Simulation summary

compound	symmetry	case	theory	remark	result
AlN	Fm-3m	Ni on Al's site	r2SCAN with HSE06 band edges	-	zero phonon line (electron capture at charge 0) 4.52 eV; relaxation energy (electron capture at charge 0) 0.80 eV; mean phonon energy (electron capture at charge 0) 90 meV; lower bound on the Huang Rhys factor (electron capture at charge 0) 8.9; classical barrier to nonradiative capture (electron capture at charge 0) 4.31 eV; emission peak if radiative (electron capture at charge 0) 3.72 eV
Ti₄MoC₄(001)	#87	outermost layer Ti₄MoC₄, subsurface Ti₄MoC₄	r2SCAN	-	work function 4.0 eV
(Co₀.₇₅Ni₀.₂₅)₂MnSn	#225	substitutionally disordered alloy	r2SCAN	-	energy of formation -0.2 eV per atom
sphene (CaTiSiO₅)	#15	(110) surface, outermost layer O, subsurface CaSiO	r2SCAN	-	surface energy 1.2 J/m²
Rb₂NaAl₆F₂₁	#5	point defect Si_{Al}, 4c position, (x, y, z) = (0.19, 0.22, 0.31)	HSE06	By its imaginary polar vibration the perfect crystal would distort at 0 K, and these numbers are for the undistorted form	transition level above valence band (+1/-1) 7.95 eV; transition level below conduction band (+1/-1) 1.62 eV
Heusler Cu₂ZrIn(111)	-	outermost layer In, subsurface Cu	r2SCAN	-	work function 4.4 eV
SrCaCu(PO₄)₂(010)	#2	outermost layer O (out of SrO), subsurface PO (out of CaPO₂), O, CaO (out of CaPO₂), O, Sr (out of SrO) and Cu, from the bulk band edges	r2SCAN	-	ionization potential 8.8 eV
normal spinel MgIn₂O₄(100)	-	outermost layer a half layer of Mg, subsurface In₂O₄, from the bulk band edges	HSE06	-	electron affinity 3.5 eV
CoPd2Pt2	I4/mmm	(001) surface, ending in Pd over Pt	r2SCAN	-	outer atoms move out from slab middle (Pd) -0.04 Å
BaAuScTe3	P21/m	(100) surface, ending in Au over Te, from the bulk band edges	r2SCAN+rVV10	-	ionization potential 4.2 eV
C10H8O6Zn	C2/c	(11-1) surface, ending in O (out of CO) over half a plane of H, half a plane of H, H, H, C (out of CO) and C	r2SCAN+rVV10	-	outer atoms move out from slab middle (O) -0.47 Å
Ag₂CuP₄O₁₂(001)	#15	outermost layer Ag (out of AgPO₂), subsurface O, O, P, O, PO₂ (out of AgPO₂), CuO₂ and AgPO₂, from the bulk band edges	HSE06	-	ionization potential 6.9 eV
ScSe₅(021)	#63	outermost layer a half layer of Se, subsurface Se	r2SCAN+rVV10	-	outer atoms move out from slab middle (Se) -0.28 Å
Cu₄Mo₅O₁₇(11̄0)	#2	outermost layer O, subsurface Cu, O and 2 O, from the bulk band edges	HSE06	-	electron affinity 5.0 eV
arsenopyrite-type RhSb₂(001)	-	outermost layer Sb, subsurface Sb and Rh	r2SCAN	-	tensile surface stress averaged over directions -0.2 N/m
o-HfO₂	#29	La_{Hf}-Al_{Hf} complex	r2SCAN	the host may rearrange around Al_Hf–La_Hf(0)	binding energy (positive if they attract) (Al_Hf(0) + La_Hf(0) → Al_Hf–La_Hf(0)) 1.24 eV
CaReO₄Cl·2H₂O(001)	#63	outermost layer 2 H, subsurface 2 O, from the bulk band edges	HSE06	-	electron affinity 3.4 eV
perovskite CaSnO₃	-	point defect Hᵢ	HSE06	-	transition level above valence band (+1/0) 4.16 eV; transition level below conduction band (+1/0) 0.02 eV
Ba₃Sr₄O₇(001)	#71	outermost layer a half layer of BaO, subsurface SrO, from the bulk band edges	HSE06	-	electron affinity -0.1 eV
TiAl₃	#139	Al hopping between interstitial positions, path: the easiest	r2SCAN on a learned potential's paths	-	migration barrier 0.92 eV
AuI(001)	#138	outermost layer I, subsurface 2 Au, from the bulk band edges	HSE06	-	electron affinity 3.1 eV
Mg₃TeSe₂	#9	point defect Mgᵢ, growth conditions giving the lowest defect formation energy	r2SCAN+rVV10 with HSE06 band edges	further charges may be stable	formation energy with Fermi level in mid gap 0.45 eV
Y₂Cu(SO₄)₂(TeO₃)₂(001)	#2	outermost layer Y, subsurface O, from the bulk band edges	HSE06	-	ionization potential 8.2 eV
GeVTe₆(100)	#12	outermost layer 2 Te, subsurface 2 Te and Te, from the bulk band edges	r2SCAN+rVV10	-	electron affinity 4.5 eV